First-principles data

r2SCAN+rVV10 run on triclinic C5H7N11O6 (P-1, triclinic) finished: energy above hull = 560 meV/atom, cohesive energy = 4.36 eV/atom, density = 1.91 g/cm³
r2SCAN+rVV10 run on NaAg2LaCl6 (R-3) finished: energy above hull = 73 meV/atom, cohesive energy = 3.73 eV/atom, density = 3.73 g/cm³